LaRhNP (P4/nmm) by HSE06 (remark: doubtful: it includes the strain energy of another functional's geometry) → formation energy -1.4 eV/atom
Ta2SrBa3O9 (P-3m1), C_O (6-fold site), with 11.1% carbon by PBEsol (remark: doubtful: differences from other cells or methods may come from unequal k-meshes, smearings or other settings) → largest spin moment on one atom 1.154 μB
B-Nb2O5 (C2/c), vanadium incorporated on the Nb sublattice, with 8.33% vanadium by DD-r2SCANH → calculated widest gap near the Fermi level 4.202 eV, calculated gap between filled and empty levels 4.202 eV; vs lab value: undoped Nb2O5 (U3O8 type): band gap = 3.3 eV
Hf5Te4 (I4/m), Pt_Hf (12-fold site), with 4% platinum by HSE06 → density of states within about 0.4 eV of the Fermi level 0.430 states/eV per atom
Ga2InCa5 (I4/mcm), Zn_Ga, with 25% zinc by r²SCAN → density of states within about 0.4 eV of the Fermi level 0.754 states/eV per atom
(11-20)-oriented MoScO2 surface (R-3m), 9.1 Å thick film by r²SCAN → mean distance to the nearest neighbour 2.047 Å, distance between the film's outermost nuclei 7.756 Å, shortest distance between two atoms 2.007 Å
SrCoO2Br (Cmcm), neutral O vacancy, 30-atom cell by HSE06 → net spin moment of the cell 12 μB, largest spin moment on one atom 2.118 μB
Bi2CuY6 (P31m), neutral Bi_Y (11-fold site), supercell of 27 atoms by PBEsol → spin polarisation near the Fermi level -0.02 %
(010)-oriented ZnHgMgS3 surface (Imm2), 6.0 Å thick film by SG4 (remark: doubtful: it includes the strain energy of another functional's geometry) → surface energy 0.4 J/m2
Sr3WO6 (R-3) by M05 → calculated widest gap near the Fermi level 5.796 eV, calculated gap between filled and empty levels 5.796 eV
ZnBaGe3 (I4mm) by r²SCAN → volume 23 Å³/atom
Zn2CoFe3Ti6 (I4mm) by PET-OMat-S (machine-learned potential) → shear modulus (Hill average) 61.25 GPa, Young's modulus (Hill average) 160.4 GPa, highest zone-centre vibration of the computed cell 318.0 cm⁻¹, Poisson's ratio (Hill average) 0.310, longitudinal speed of sound in a polycrystal 5.869 km/s, transverse speed of sound in a polycrystal 3.082 km/s
(010)-oriented Al3PAs2 surface (Cmc2_1), 10.3 Å thick film by LDA → electron affinity 3.9 eV
AlNi2Hf2Sb (I-42d) by r²SCAN → mean electron effective mass 0.57 m_e
Ni3Ti2Si4 (Cmce) by r²SCAN → lattice constant a 5.030 Å, lattice constant b 13.36 Å, lattice constant c 6.651 Å, density 5.711 g/cm³, mean distance to the nearest neighbour 2.359 Å, shortest distance between two atoms 2.249 Å
MoZnO4 (C2/m), Cl_O (site 3 of 5), 1/16 substitution by HSE06 → lattice constant a 11.53 Å, lattice constant b 10.28 Å, lattice constant c 6.892 Å, mean distance from the doped site to its nearest neighbour 2.318 Å, change in volume per atom 13.97 %